DFT results

Compound & Symmetry & System & Functional & Remark & IP [eV] \\
\hline
trigonal MgSc$_2$SnO$_6$ & P-3m1 & (10-10) facet, slab thickness = 5.8 Å & LDA & - & 5.92 \\
triclinic BaAs$_2$Te$_2$Se$_6$ & P-1 & (110) facet, slab thickness = 8.6 Å & HSE06 & - & 5.31 \\
monoclinic potassium manganese chloride & P2$_1$/m & (001) facet, slab thickness = 8.0 Å & EV93 & not the ground state & 5.19 \\
hexagonal perovskite rubidium cobalt trichloride & - & (11-20) facet, slab thickness = 10.4 Å & r2SCAN+rVV10 & doubtful: the run may have ended in a false, metastable or unconverged electronic or spin state & 5.72 \\
monoclinic In$_6$PSb$_5$ & C2 & (100) facet, slab thickness = 6.8 Å & PBEsol & - & 4.74 \\
PdZnF6 & R-3 & (11-20) surface, 12.5 Å film & HISS & - & 11.37 \\
orthorhombic GaAl$_2$As$_2$Sb & Imm2 & (010) facet, slab thickness = 6.2 Å & LDA & - & 4.84 \\
HgZn2SSe2 & I-4m2 & (100) surface, 4.0 Å film & N12-SX & - & 5.64 \\
β-UCdO$_4$ & - & (010) facet, slab thickness = 3.5 Å & HSE06 & - & 7.57 \\
tetragonal ThNAt & P4/nmm & two-dimensional (2D) nanosheet, 2-layer & r2SCAN+D3(BJ) & - & 5.82 \\
monoclinic BaAuBiSe$_3$ & P2$_1$/m & (001) facet, slab thickness = 9.1 Å & WC & - & 5.04 \\
monoclinic CuGaOS & P2$_1$/c & (110) facet, slab thickness = 8.9 Å & optB86b-vdW & - & 5.35 \\